## monoclinic In₂Cu₂STeSe₂ (No. 5)
DFT (PBE) results
E_mix (ref. Cu₂In₂SSe₃ and Cu₂In₂STe₃, both C2): 4.364 meV/atom